Computed values

Calculations on CsSi13P3 (Pmmn, No. 59) with r2SCAN+rVV10 yield a net magnetic moment μ of 0.0 μ_B/atom.
Calculations on La2BN3 (C2/m, No. 12) with GGA-PBEsol yield a net magnetic moment μ of 0.0 μ_B/atom.
Calculations on Zn5SbO7F (Pmn21, No. 31) with HSE yield a net magnetic moment μ of 0.0 μ_B/atom.
Calculations on GaCuNi2 (I4/mmm, No. 139) with r²SCAN yield a net magnetic moment μ of 0.0 μ_B/atom.
With r²SCAN, we obtain for Au2Ir4Sc5K (P4/mmm, No. 123) a net magnetic moment μ of 0.0 μ_B/atom.
Calculations on Cu2HfI6 (P21/c) with r2SCAN+rVV10 yield a net magnetic moment μ of 0.0 μ_B/atom.
Calculations on GaNaOS (Cmcm, No. 63) with r2SCAN+rVV10 yield a net magnetic moment μ of 0.0 μ_B/atom.
With r2SCAN+rVV10, we obtain for Y5Li3Te8 (R-3m, No. 166) a net magnetic moment μ of 0.0 μ_B/atom.
With r2SCAN+U, we obtain for Co2LaNaO5 (P21/m, No. 11) a net magnetic moment μ of 0.0 μ_B/atom.
With r²SCAN, we obtain for Sr19O22 (P4/mmm, No. 123) (remark: the magnetic order is undecided) a net magnetic moment μ of 0.0 μ_B/atom.
With GGA-PBEsol, we obtain for LiCa3YMg3SeS7 (R3m) a net magnetic moment μ of 0.0 μ_B/atom.
Calculations on Ba3Ga3Ge2NbO14 (P321) with GGA-PBEsol yield a net magnetic moment μ of 0.0 μ_B/atom.
Calculations on Cs2HgSnS4 (C2/m) with r2SCAN+rVV10 yield a net magnetic moment μ of 0.0 μ_B/atom.
Calculations on InIr (Cmcm, No. 63) with r²SCAN yield a net magnetic moment μ of 0.0 μ_B/atom.
With r²SCAN, we obtain for FeCo2Zn (Fm-3m) a net magnetic moment μ of 1.4 μ_B/atom.
Calculations on Fe4Co3Pt (Im-3m) with r²SCAN yield a net magnetic moment μ of 2.3 μ_B/atom.
Calculations on TaTi3O3N (Pmm2, No. 25) with r²SCAN yield a net magnetic moment μ of 0.0 μ_B/atom.
With r2SCAN+rVV10, we obtain for Bi4Ti6KSb4 (P6/mmm, No. 191) a net magnetic moment μ of 0.0 μ_B/atom.
With r²SCAN, we obtain for Mo2K6O9 (P-3m1, No. 164) a net magnetic moment μ of 0.0 μ_B/atom.
Calculations on spinel Ga2CdO4 (Fd-3m, No. 227) with r²SCAN yield a net magnetic moment μ of 0.0 μ_B/atom.
Calculations on Th3PbO8 (I-43m, No. 217) with r²SCAN yield a net magnetic moment μ of 0.0 μ_B/atom.
With r²SCAN, we obtain for OsRe3Zr2 (R-3, No. 148) a net magnetic moment μ of 0.0 μ_B/atom.
Calculations on GaSi2C4P (I-42m) with r²SCAN yield a net magnetic moment μ of 0.0 μ_B/atom.
Calculations on Pd3LaS4 (Pm-3n, No. 223) with LDA yield a net magnetic moment μ of 0.0 μ_B/atom.
With r²SCAN, we obtain for BeInAl2AsSe3S (P1) a net magnetic moment μ of 0.0 μ_B/atom.
With r²SCAN, we obtain for Ni2GeSi3 (R3m, No. 160) a net magnetic moment μ of 0.0 μ_B/atom.
Calculations on Zr2ON2 (P-3m1, No. 164) with r²SCAN yield a net magnetic moment μ of 0.0 μ_B/atom.
With r2SCAN+rVV10, we obtain for SnCa3Te4 (Pm-3m, No. 221) a net magnetic moment μ of 0.0 μ_B/atom.
With r²SCAN, we obtain for Y3CaSi4 (Pmmn, No. 59) a net magnetic moment μ of 0.0 μ_B/atom.
With r²SCAN, we obtain for Zn2Ba4O (P4/nmm, No. 129) a net magnetic moment μ of 0.0 μ_B/atom.
With r2SCAN+rVV10, we obtain for Be3CdHg2Te6 (C2, No. 5) a net magnetic moment μ of 0.0 μ_B/atom.
Calculations on RuPt8 (P-31m) with r²SCAN yield a net magnetic moment μ of 0.5 μ_B/atom.